| crystal | symmetry | theory | result |
|---|---|---|---|
| HNaO5Si2 | P21 | r2SCAN+rVV10 | net magnetic moment 0.00 μB per atom |
| GaIrNb | F-43m | r2SCAN meta-GGA | volume 18.1 Å³ per atom |